{"formula": "barium copper arsenide (BaCu2As2)", "case": "slab model of the (101) surface, thickness ≈ 8 Å, indices referred to the ordered cell, Sb substituted for the outermost As", "xc": "DFT (PBEsol)", "average distance from each atom to its closest neighbor [angstrom]": 2.606, "height difference Δz between the highest and lowest atoms [angstrom]": 7.358, "nearest-neighbour distance from a substitution site to the rest of the slab [angstrom]": 2.530}
{"formula": "rutile VO2 (100)", "case": "9.1 Å thin film", "xc": "DFT (PBEsol)", "average distance from each atom to its closest neighbor [angstrom]": 1.825, "geometric slab thickness excluding atomic radii [angstrom]": 8.753, "shortest interatomic contact [angstrom]": 1.743}
{"formula": "fluorite SrF2 (110)", "case": "8.0 Å thin film", "xc": "DFT (LDA)", "average distance from each atom to its closest neighbor [angstrom]": 2.388, "geometric slab thickness excluding atomic radii [angstrom]": 5.993, "shortest interatomic contact [angstrom]": 2.359}
{"formula": "ordered BiSbSe0.5S0.5Te2", "sg": "Cm", "case": "2D form, 2-layer stack", "xc": "PBE+D3(BJ)", "average distance from each atom to its closest neighbor [angstrom]": 2.935, "height difference Δz between the highest and lowest atoms [angstrom]": 17.22, "mean interlayer d-spacing [angstrom]": 9.846}
{"formula": "iridium nickel silicide (IrNiSi2)", "sg": "Pmc21", "case": "(010) surface plane, 6.0 Å thin film", "xc": "DFT (PBE)", "average distance from each atom to its closest neighbor [angstrom]": 2.300, "geometric slab thickness excluding atomic radii [angstrom]": 4.872, "shortest interatomic contact [angstrom]": 2.300}
{"formula": "GeO", "sg": "P4/nmm", "case": "2D form, 3-layer stack", "xc": "r2SCAN+rVV10", "average distance from each atom to its closest neighbor [angstrom]": 2.056, "height difference Δz between the highest and lowest atoms [angstrom]": 10.76, "mean interlayer d-spacing [angstrom]": 4.334}
{"formula": "Ag2Cu3Al5 intermetallic", "sg": "C2/m", "case": "(010) surface plane, 6.2 Å thin film", "xc": "DFT (PBEsol)", "average distance from each atom to its closest neighbor [angstrom]": 2.528, "geometric slab thickness excluding atomic radii [angstrom]": 4.329, "shortest interatomic contact [angstrom]": 2.457}
{"formula": "Rh2P", "sg": "Fm-3m", "case": "(111) surface, 9.5 Å film", "xc": "DFT (PBEsol)", "average distance from each atom to its closest neighbor [angstrom]": 2.360, "geometric slab thickness excluding atomic radii [angstrom]": 7.775, "shortest interatomic contact [angstrom]": 2.353}
{"formula": "ordered Zr0.5Ti0.5Si2 (110)", "sg": "F222", "case": "4.2 Å thin film", "xc": "DFT (PBEsol)", "average distance from each atom to its closest neighbor [angstrom]": 2.463, "geometric slab thickness excluding atomic radii [angstrom]": 3.014, "shortest interatomic contact [angstrom]": 2.390}
{"formula": "In4GaSb5", "sg": "Imm2", "case": "(100) surface, 9.1 Å film", "xc": "DFT (PBEsol)", "average distance from each atom to its closest neighbor [angstrom]": 2.748, "geometric slab thickness excluding atomic radii [angstrom]": 7.628, "shortest interatomic contact [angstrom]": 2.636}
{"formula": "ordered Hg0.25Mg0.75S0.5Se0.5 (11-20)", "sg": "P3m1", "case": "4.1 Å thin film", "xc": "DFT (r2SCAN)", "average distance from each atom to its closest neighbor [angstrom]": 2.497, "geometric slab thickness excluding atomic radii [angstrom]": 2.633, "shortest interatomic contact [angstrom]": 2.346}
{"formula": "calcium zinc antimonide (CaZn2Sb2)", "sg": "P-3m1", "case": "(11-20) surface plane, 9.0 Å thin film", "xc": "DFT (PBE)", "average distance from each atom to its closest neighbor [angstrom]": 2.782, "geometric slab thickness excluding atomic radii [angstrom]": 7.269, "shortest interatomic contact [angstrom]": 2.667}
{"formula": "vanadium gallium sulfide (V4GaS8)", "sg": "F-43m", "case": "(001) surface plane, 14.4 Å thin film", "xc": "DFT (PBEsol)", "average distance from each atom to its closest neighbor [angstrom]": 2.280, "geometric slab thickness excluding atomic radii [angstrom]": 12.31, "shortest interatomic contact [angstrom]": 2.204}
{"formula": "rocksalt HfC (001)", "sg": "Fm-3m", "case": "13.8 Å thin film", "xc": "DFT (PBEsol)", "average distance from each atom to its closest neighbor [angstrom]": 2.257, "geometric slab thickness excluding atomic radii [angstrom]": 11.53, "shortest interatomic contact [angstrom]": 2.202}
{"formula": "alpha-SnSe", "case": "2D form, 3-layer stack", "xc": "rev-vdW-DF2", "average distance from each atom to its closest neighbor [angstrom]": 2.758, "height difference Δz between the highest and lowest atoms [angstrom]": 14.58, "mean interlayer d-spacing [angstrom]": 5.822}
{"formula": "1T-HfS2", "sg": "P-3m1", "case": "sheet, 3 layers", "xc": "r2SCAN+D3(BJ)", "average distance from each atom to its closest neighbor [angstrom]": 2.535, "height difference Δz between the highest and lowest atoms [angstrom]": 14.63, "mean interlayer d-spacing [angstrom]": 5.882}
{"formula": "rutile MoO2", "sg": "P42/mnm", "case": "(001) surface, 4.0 Å film", "xc": "DFT (LDA)", "average distance from each atom to its closest neighbor [angstrom]": 1.898, "geometric slab thickness excluding atomic radii [angstrom]": 2.499}
{"formula": "ordered Cd0.5Hg0.5Se (11-20)", "sg": "P3m1", "case": "4.3 Å thin film", "xc": "DFT (PBEsol)", "average distance from each atom to its closest neighbor [angstrom]": 2.556, "geometric slab thickness excluding atomic radii [angstrom]": 2.624, "shortest interatomic contact [angstrom]": 2.553}
{"formula": "zinc-blende CdTe", "sg": "F-43m", "case": "(110) surface, 13.9 Å film", "xc": "DFT (PBEsol)", "average distance from each atom to its closest neighbor [angstrom]": 2.768, "geometric slab thickness excluding atomic radii [angstrom]": 11.91, "shortest interatomic contact [angstrom]": 2.751}
{"formula": "PbSnSTe (11-20)", "sg": "R3m", "case": "4.4 Å thin film", "xc": "DFT (PBE)", "average distance from each atom to its closest neighbor [angstrom]": 2.760, "geometric slab thickness excluding atomic radii [angstrom]": 2.231, "shortest interatomic contact [angstrom]": 2.644}
{"formula": "rock-salt AgCl", "sg": "Fm-3m", "case": "(110) surface, 3.9 Å film", "xc": "DFT (PBEsol)", "average distance from each atom to its closest neighbor [angstrom]": 2.533, "geometric slab thickness excluding atomic radii [angstrom]": 2.261, "shortest interatomic contact [angstrom]": 2.533}
{"formula": "hexagonal antiperovskite Ba3NSb (11-20)", "case": "11.4 Å thin film", "xc": "DFT (PBE)", "average distance from each atom to its closest neighbor [angstrom]": 2.849, "geometric slab thickness excluding atomic radii [angstrom]": 10.89, "shortest interatomic contact [angstrom]": 2.543}
{"formula": "ordered K0.5Na0.5I (11-20)", "sg": "R-3m", "case": "9.4 Å thin film", "xc": "DFT (PBEsol)", "average distance from each atom to its closest neighbor [angstrom]": 3.181, "geometric slab thickness excluding atomic radii [angstrom]": 7.266, "shortest interatomic contact [angstrom]": 3.055}
{"formula": "rubidium lanthanum sulfide (RbLaS2)", "sg": "R-3m", "case": "(11-20) surface plane, 8.5 Å thin film", "xc": "DFT (PBEsol)", "average distance from each atom to its closest neighbor [angstrom]": 2.875, "geometric slab thickness excluding atomic radii [angstrom]": 6.565, "shortest interatomic contact [angstrom]": 2.709}
{"formula": "ruthenium nickel silicide (RuNiSi2)", "sg": "P4/mmm", "case": "(110) surface plane, 8.2 Å thin film", "xc": "DFT (PBEsol)", "average distance from each atom to its closest neighbor [angstrom]": 2.411, "geometric slab thickness excluding atomic radii [angstrom]": 6.283, "shortest interatomic contact [angstrom]": 2.352}
{"formula": "Ti2VCN2 (11-20)", "sg": "P3m1", "case": "4.4 Å thin film", "xc": "DFT (PBEsol)", "average distance from each atom to its closest neighbor [angstrom]": 1.999, "geometric slab thickness excluding atomic radii [angstrom]": 3.052, "shortest interatomic contact [angstrom]": 1.930}
{"formula": "L11 CoPt (11-20)", "case": "8.0 Å thin film", "xc": "DFT (PBEsol)", "average distance from each atom to its closest neighbor [angstrom]": 2.503, "geometric slab thickness excluding atomic radii [angstrom]": 6.623, "shortest interatomic contact [angstrom]": 2.414}
{"formula": "indium nitride (InN)", "case": "slab model of the (110) surface, roughly 8 Å in thickness, outermost In sites occupied by Ga", "xc": "DFT (PBEsol)", "average distance from each atom to its closest neighbor [angstrom]": 2.154, "height difference Δz between the highest and lowest atoms [angstrom]": 6.258, "nearest-neighbour distance from a substitution site to the rest of the slab [angstrom]": 2.069}
{"formula": "ordered Sc0.6In0.4N (110)", "sg": "I4/mmm", "case": "9.1 Å thin film", "xc": "DFT (PBEsol)", "average distance from each atom to its closest neighbor [angstrom]": 2.205, "geometric slab thickness excluding atomic radii [angstrom]": 6.936, "shortest interatomic contact [angstrom]": 2.146}
{"formula": "ordered Hf0.25Ti0.75 (100)", "sg": "Imm2", "case": "4.5 Å thin film", "xc": "DFT (PBEsol)", "average distance from each atom to its closest neighbor [angstrom]": 2.734, "geometric slab thickness excluding atomic radii [angstrom]": 2.948, "shortest interatomic contact [angstrom]": 2.709}
{"formula": "ordered Hf0.5Zr0.5O2 (010)", "sg": "P21/m", "case": "3.6 Å thin film", "xc": "DFT (PBE)", "average distance from each atom to its closest neighbor [angstrom]": 1.996, "geometric slab thickness excluding atomic radii [angstrom]": 1.917, "shortest interatomic contact [angstrom]": 1.992}
{"formula": "WMn intermetallic", "sg": "Cmmm", "case": "(010) surface plane, 8.6 Å thin film", "xc": "DFT (PBEsol)", "average distance from each atom to its closest neighbor [angstrom]": 2.553, "geometric slab thickness excluding atomic radii [angstrom]": 6.421, "shortest interatomic contact [angstrom]": 2.552}